- Pd₁₀Mn₉Ge₈ (#8), (11-1) surface: r2SCAN meta-GGA surface energy σ 1.07 J/m2
- TlCu4S3 (P4/mmm), neutral Cu vacancy, Cu-rich: r2SCAN meta-GGA defect formation enthalpy ΔH_f 0.24 eV